Simulation summary

[r²SCAN] Nb2Ru2Ir (P4/m): formation energy from the elements = -0.4 eV atom⁻¹
[r²SCAN] orthorhombic Ba2BN2F (Pnma): formation energy from the elements = -2.0 eV atom⁻¹
[r²SCAN] tetragonal Ta3Co (P4/mmm), non-spin-polarized: formation energy from the elements = 0.0 eV atom⁻¹
[r²SCAN] hexagonal Zr6Re6AlSi5 (P-62m): formation energy from the elements = -0.8 eV atom⁻¹
[r²SCAN] cubic V2SiO4 (Fd-3m): formation energy from the elements = -2.6 eV atom⁻¹
[r²SCAN] orthorhombic Ti4V5Mo3B8C4 (Amm2): formation energy from the elements = -0.8 eV atom⁻¹
[r²SCAN] Al28Ti3O45 (P321): formation energy from the elements = -3.2 eV atom⁻¹
[BEEF-vdW] cubic Sc6Al2O (Fm-3m): formation energy from the elements = -0.9 eV atom⁻¹
[r²SCAN] tetragonal cobalt monoboride (I4_1/amd): formation energy from the elements = -0.3 eV atom⁻¹
[r²SCAN] tetragonal Zn8TeSe2S5 (P-42m): formation energy from the elements = -0.9 eV atom⁻¹
[r²SCAN] hexagonal PrIr3Ga2 (P6/mmm): formation energy from the elements = -0.7 eV atom⁻¹
[r²SCAN+rVV10] Hf5NiSb3 (P63/mcm): formation energy from the elements = -0.6 eV atom⁻¹
[r²SCAN] trigonal La2Y2O5(O2) (P-3m1): formation energy from the elements = -3.3 eV atom⁻¹
[r²SCAN+rVV10] tetragonal Mg4HgAl2Te8 (I-4m2): formation energy from the elements = -0.7 eV atom⁻¹
[r²SCAN] tetragonal ZnSbP (P4_1): formation energy from the elements = -0.1 eV atom⁻¹
[r²SCAN] yttrium hafnate pyrochlore: formation energy from the elements = -3.8 eV atom⁻¹